Within DFT-r2SCAN, Ca4Cl6O [P6_3mc] (at a temperature of 300 K) is found to have a frequency below which heat is carried (50%) of 43 cm-1 and a frequency below which heat is carried (90%) of 194 cm-1.

Within DFT-r2SCAN, zinc(II) sulfide [P6_3mc] (at a temperature of 300 K) is found to have a median free path (heat carriers) of 300 nm, a median speed (heat carriers) of 2.5 km/s and a median lifetime (heat carriers) of 92 ps.

Within r2SCAN and r2SCAN+rVV10, OTeZr [P4/nmm] is found to have a highest polar longitudinal frequency of 605 cm-1.

BaCu2Si2O7 [Pnma] was studied in DFT-r2SCAN, where its rms displacement at 298 K (Si, a) equals 0.077 Å, its rms displacement at 298 K (Si, b) equals 0.063 Å, its rms displacement at 298 K (Si, c) equals 0.071 Å, its rms displacement at 298 K (O, a) equals 0.106 Å, its rms displacement at 298 K (O, b) equals 0.083 Å and its rms displacement at 298 K (O, c) equals 0.094 Å.

Within HSE06 with spin–orbit coupling, rhombohedral C6Ca is found to have a undoped Seebeck coefficient (a, 300 K) of -2 μV/K, a undoped Seebeck coefficient (a, 600 K) of -4 μV/K, a undoped Seebeck coefficient (a, 900 K) of -6 μV/K, a undoped Seebeck coefficient (c, 300 K) of 2 μV/K, a undoped Seebeck coefficient (c, 600 K) of 2 μV/K and a undoped Seebeck coefficient (c, 900 K) of 2 μV/K.

TiNiSi-type AlPdY was studied in DFT-r2SCAN, where its resistivity at 300 K equals 35 μΩ cm.

Within DFT-r2SCAN, Ca3Al3N5 [P-1] is found to have a mean on site force constant (Ca) of 125 N/m, a mean on site force constant (Al) of 359 N/m and a mean on site force constant (N) of 247 N/m.

Within r2SCAN+rVV10, Cs2PaSe6Y2 [C2/m] is found to have a rms displacement at 298 K (Pa, a) of 0.089 Å, a rms displacement at 298 K (Pa, b) of 0.086 Å, a rms displacement at 298 K (Pa, c) of 0.110 Å, a rms displacement at 298 K (Se, a) of 0.105 Å, a rms displacement at 298 K (Se, b) of 0.105 Å and a rms displacement at 298 K (Se, c) of 0.110 Å.